Calculated properties

## gas-phase DEA reaction CHFCl + e⁻ → CHCl + F⁻
ωB97M-V//ωB97X-D3(BJ) results
remark: not checked against measurements; a ground state's spin is unsure
thermochemical threshold at 0 K: 1.47 eV